First-principles data

protolytic elimination of HF from TaCl$_{2}$F$_{3}$ + HCl to form TaCl$_{3}$F$_{2}$ in the gas phase by r2SCAN-D4//ωB97X-D3(BJ) (remark: the same calculation in ωB97M-V missed its lab check on transition metals' reaction enthalpies) → molar reaction enthalpy Δ$_{r}$H at T = 298 K 32.6 kJ/mol
first transition state in the aqueous cleavage of the Ge-O bond of Ge(OH)3-OSiH3 (a cluster model of SiGe's oxide) by water, 6 further explicit waters, in pure water, associative path; at this point: Ge-O forms by B3LYP-D4/C-PCM → Ge–O_LG distance (LG: leaving group) 1.791 Å, imaginary frequency (absolute value) 53 cm⁻¹, Ge···O distance for the bond being formed 2.470 Å, forming bond–leaving group bond angle 177 deg
regular Hf-O bond near the interface of the (100) face of orthorhombic HfO$_{2}$ on amorphous SiO$_{2}$, 0.6 Å into the orthorhombic HfO2 from interface 1, total charge 0, reaction: Hf-O + HF → Hf-F + H-O by r2SCAN+rVV10 (remark: one path at one site in one model; not checked against measurements) → relative energy of the initial state (zero: separated neutral site and HF gas molecule) -0.72 eV, E$_{TS}$ relative to neutral site + HF(g) -0.29 eV, ΔE$_{FS}$ vs. neutral site + HF(g) -0.76 eV
the transition state in the aqueous cleavage of the Si-H bond of SiH-H on an edge of a ten-atom cage cut from silicon and capped with H, as on a (100) face (a cluster model of silicon) by water (helped by H3PO4), 3 further explicit waters, etchant at 1 mol/L, direct path with no adduct; at this point: Si-O forms, Si-H breaks and 4 H transfers by B3LYP-D4/C-PCM → Si–H_LG distance (LG: leaving group) 1.767 Å, imaginary frequency (absolute value) 565 cm⁻¹, Si···O distance for the bond being formed 1.992 Å, forming bond–leaving group bond angle 178 deg
Nb2N in P-31m, Cr migration by the vacancy mechanism, on Nb's site, paired with a vacancy of Nb, rich limits set by the pure elements or spontaneous vacancies, ignoring other compounds by r2SCAN (remark: this method missed its lab check; diffusion in real samples may be far faster) → diffusion activation energy at the equilibrium vacancy concentration under Nb-rich conditions 5.48 eV, diffusion activation energy at the equilibrium vacancy concentration under N-rich conditions 3.90 eV
Ge (Fd-3m) with Ti on 1.56% of the Ge sites (6.8×10²⁰ cm⁻³), periodic array of neutral dopants, at the undoped r2SCAN lattice, no spin-orbit coupling, conduction band edge taken at L by r2SCAN (remark: not checked against measurements) → energy of the lowest split conduction-band-edge level in the doped crystal relative to the undoped edge 0.045 eV, spectral weight of the lowest level of the split conduction band edge 69 %, doping-induced shift of the second-lowest level of the split conduction band edge 0.318 eV, spectral weight of the first excited sublevel of the split conduction band minimum (CBM) 10 %
wurtzite GaN in P63mc, B on Ga's site next to Cd on Ga's site, charge 0, spin 1/2, about C1 symmetry, nucleus: Ga with 4 N at 1.91 to 2.04 Å, 2.04 Å from the atom with the most spin by PBEsol on HSE06 geometries → ⁶⁹Ga quadrupolar coupling constant C$_{Q}$ 17.7 MHz, Voronoi spin population of the atom -0.001 electrons
alpha-Al$_{2}$O$_{3}$, complex formed by Mg on the Al site and Mg on the Al site (MgAl–MgAl), charge 0, spin 1, about Ci symmetry, nucleus: Al with 6 O at 1.83 to 1.98 Å, 1.96 Å from the atom with the most spin, mean of 2 alike by PBEsol on HSE06 geometries → quadrupole coupling constant C$_{Q}$(²⁷Al) 3.04 MHz, Voronoi spin population of the atom -0.003 electrons
slab model of the monoclinic HfO$_{2}$ ($\bar{1}$11) surface (P21/c, free-standing, 6 cation layers), bare, doped with 2 Dy for Hf and 1 O vacancy per 44 Å² cell, dopants in the second cation layer by one-shot HSE06 on r2SCAN+rVV10 orbitals and geometries (remark: not checked against measurements; includes a move of the O vacancy to the surface) → solution energy per dysprosium atom from bixbyite Dy$_{2}$O$_{3}$, releasing monoclinic HfO$_{2}$ 0.292 eV per Dy
Ni(CO)$_{2}$ on the Si-terminated (111) surface of NiSi$_{2}$ precovered with 15.6 Ni/nm², 1.15 nm² cell by rev-vdW-DF2 → total net Bader charge summed over the adsorbate atoms -0.28 e, ΔWF on adsorption 0.42 eV, ω$_{max}$ of the adsorbate (harmonic) 1910 cm⁻¹
an extra W atom in amorphous GeS2, Fermi level at mid-gap by r2SCAN+rVV10 on r2SCAN geometries (remark: not checked against measurements; a learned potential made the glass; no lower charge was tried; the guest binds to a flaw of the glass in some cells) → stable charge state q 0.00 e
a-InGaO (In:Ga = 1:5), O atom (bonded to 3 Ga; 3.66 Å from the defect) at interstitial H (charge -1; as a hydroxyl; nearest metals Ga at 2.6 Å, Ga at 2.6 Å, Ga at 2.7 Å, Ga at 2.8 Å and Ga at 3.0 Å) by r2SCAN (remark: such values missed their lab check; a learned potential made the glass; metals trap two of the electrons, and in HSE06 such forms are almost never as stable as charge +1; includes a lasting rearrangement of the glass) → ¹⁷O quadrupole coupling constant (C_Q) 5.98 MHz, electric field gradient asymmetry parameter 0.35
pristine Nb(110), ordered monolayer of the phosphonic acid C6H7O3P (R-PO(OH)2 → RPO3H* + ½ H2, R = phenyl), 4.34 molecules per nm², 2 per cell by optB88-vdW on rev-vdW-DF2 geometries (remark: this kind of calculation missed its lab check; such changes were mostly too negative; noisy by about 0.05 eV) → ΔWF upon coating -2.44 eV
protonolysis reaction Al(CH$_{3}$)$_{2}$Cl + CH$_{3}$C(O)OH → Al(CH$_{3}$C(O)O)(CH$_{3}$)$_{2}$ + HCl in the gas phase by transition-state theory with Eckart tunneling on CCSD(T)//ωB97X-D3(BJ) (remark: the same calculation in ωB97M-V missed its lab check on rates; overstated, as the saddle lies below the reactants) → decadic logarithm of the reaction rate constant in cm³ per molecule per second at 100 °C in the high-pressure limit -12.4, decadic logarithm of the reaction rate constant in cm³ per molecule per second at 200 °C in the high-pressure limit -12.8, decadic logarithm of the reaction rate constant in cm³ per molecule per second at 300 °C in the high-pressure limit -13.1, decadic logarithm of the reaction rate constant in cm³ per molecule per second at 400 °C in the high-pressure limit -13.2
product complex of the gas-phase protolysis ScCp2Cl + HBr → ScCp2Br + HCl, singlet by ωB97X-D3(BJ) → H-Cl internuclear distance for the bond formed in going from reactants to products 1.34 Å, Mayer bond order (MBO) of the H–Cl bond created during the reaction 0.78
the reactant complex of the gas-phase protolysis BBr3 + H2O2 → BBr2OOH + HBr, singlet by r2SCAN-D4//ωB97X-D3(BJ) (remark: not checked against measurements) → relative enthalpy ΔH at 298 K (isolated reactants taken as zero) -37.4 kJ/mol
amorphous Ga-Zn oxide (Ga:Zn = 2:1), metal with a share of the trapped electrons at interstitial H (charge -1; with two electrons trapped on metals) by LAK ΔSCF on r2SCAN geometries (remark: not checked against measurements; a learned potential made the glass; some sites aren't minima in HSE06; most sites include a lasting rearrangement of the glass) → 1-sigma scatter of the Ga 2p core-electron binding energy shift (ΔCEBE) across 39 sites where the atom concerned is gallium 0.27 eV
c-CH$_{2}$CH$_{2}$CH$_{2}$CH$_{2}$CH$_{2}$ on CoSi$_{2}$(110) with mixed Co/Si termination by detailed balance with unit sticking on r2SCAN+rVV10//rev-vdW-DF2 (remark: the same calculation in rev-vdW-DF2 missed its lab check on binding energies) → log10 of the rate constant for desorption in s⁻¹ at 200 °C 9.8, log10 of the rate constant for desorption in s⁻¹ at 300 °C 10.8, log10 of the rate constant for desorption in s⁻¹ at 400 °C 11.5
aqueous equilibrium [Cu(H2PO4)2(H2O)4] + H2PO4⁻ ⇌ [Cu(H2PO4)3(H2O)2]⁻ + 2 H2O, ligand, in any protonation state: phosphate by LC-ωPBE-D3(BJ)/SMD//B3LYP-D4 with no outer waters (remark: the same calculation in ωB97M-V/SMD missed its lab check; the method's mean absolute error on like measurements is 10.4 log units) → binding constant expressed as log10 K at 25 °C 7.3
amorphous In-Ga-Zn oxide (In:Ga:Zn = 2:1:2), O atom (bonded to 2 In and 2 Zn; 3.98 Å from the defect) at an O vacancy holding one H (charge +1; as H on metal; the missing O was bonded to 2 In and 1 Ga; nearest metals In at 2.0 Å, Ga at 2.0 Å, In at 2.1 Å, Ga at 3.2 Å and Zn at 3.6 Å) by r2SCAN (remark: not checked against measurements; a learned potential made the glass; includes a lasting rearrangement of the glass; without the cell's charged background, about 0.2 eV higher per unit of positive charge; with the core hole its sign may differ) → O 1s BE shift (initial state only) vs. mean O BE of the defect-free film -0.19 eV, O 1s binding energy shift in the initial-state approximation, relative to the same atom without the defect 0.20 eV
individual Ti atom on the (110) surface of Rh by PBEsol (remark: the adatom is metastable, as it's lower once it enters or rearranges the surface) → energy change on exchange with a surface atom -0.278 eV
reconstruction of the clean β-phase Si$_{3}$N$_{4}$ (0001) face, decorated with 4.0 chlorine adatoms per nm², reaction HCl(g) → Cl(surface) + 1/2 H2(g), 1.50 nm² cell by RPBE//r2SCAN+rVV10 (remark: not checked against measurements; a rebuilt layer, which a real surface needn't reach; its edge-sharing tetrahedra may be unusually reactive) → mean ΔE$_{rxn}$ from zero up to this coverage -1.02 eV
a-Al$_{2}$O$_{3}$-coated a-SiO$_{2}$, O atom (bonded to 3 Al at 1.71 to 1.84 Å; 2.3 Å from the defect's centre; 2.8 Å into the amorphous Al2O3 from the interface) at an O vacancy (charge +2; 2.6 Å into the amorphous Al2O3 from the interface) in a stack by PBEsol ΔSCF on HSE06 geometries (remark: atoms' shifts narrowly missed their lab check; one small model of the interface) → final-state (screening) contribution to the O 1s binding energy shift relative to the same atom in the defect-free structure -0.18 eV
reaction 1/3 [CuCl]3(g) + 1/4 Si2H6(g) → Cu(s) + 1/2 SiCl2(g) + 3/4 H2(g) by ωB97M(2) with measured sublimation enthalpies (remark: the same calculation in ωB97M-V missed its lab check) → ΔH(298 K) of reaction 0.05 eV